DFT results

formula	symmetry	case	functional	remark	isotropic ²⁹Si hyperfine coupling a [MHz]	axial ²⁹Si hyperfine coupling b (A∥ = a + 2b) [MHz]
β-Si3N4	P63/m	As on N's site, charge -3, spin 1/2, on the N site with 3 Si at a mean 1.74 Å, about C1 symmetry, nucleus: Si with 3 N at 1.78 to 1.84 Å and 1 As at 2.33 Å, 2.33 Å from the atom with the most spin	PBEsol on HSE06 geometries	this charge is never the stable one; the isotropic part lacks core polarization	-252	-14.7